[r2SCAN+rVV10] NiCl2(10-14), top Ni atom (originally bonded to 5 Cl) carrying 2 SCH3 (the surface has 2 Cl fewer), 1.44 nm² cell: Bader charge of the Ni atom = 1.01 e, total Bader charge of the ligands = -0.65 e, displacement of the Ni atom toward the vacuum = 0.05 Å, shortest Ni-surface bond distance, d_min = 2.35 Å, number of unbroken bonds between the Ni atom and the surface = 3